Calculated properties

| Compound | Symmetry | Case | Functional | Theoretical band gap Eg [eV] |
|---|---|---|---|---|
| NaAg2InCl6 | R3 | -4.5% biaxial strain in the (0001) plane, other dimensions held | WC | 1.69 |